| Formula | Space group | Method | Computed electronic band gap [eV] |
|---|---|---|---|
| rhombohedral InAl3N4 | R3m, #160 | GW (G₀W₀@PBEsol) | 2.24 |
| cubic Rb2SeCl6 | Fm-3m, #225 | DFT-PBEsol | 2.42 |